Calculated properties

wurtzite-structure GaN with 16.7% of its cation sites occupied by B, single-domain (0001) epitaxial film, -1% biaxial strain, alloy modeled by one Ga₄₀B₈N₄₈ SQS by DFT (LDA) (remark: not checked against measurements; functionals disagree widely) → piezoelectric stress constant e33 -0.35 C/m²
polar orthorhombic (Pca21) HfO₂ with Sr on 3.12% of the cation sites and compensating vacancies on 1.56% of the O sites, film orientation (111), biaxial strain 0%, alloy model: one Hf₃₁SrO₆₃ SQS, domain state: single, tensor axes: 1 = long axis, 3 = P direction from the fluorite reference by DFT-PBEsol (remark: not checked against measurements) → piezoelectric stress constant e33 -1.32 C/m², piezoelectric stress constant e31 -1.44 C/m², piezoelectric stress constant e32 -1.48 C/m², piezoelectric stress constant e15 -0.23 C/m², piezoelectric stress constant e24 0.59 C/m²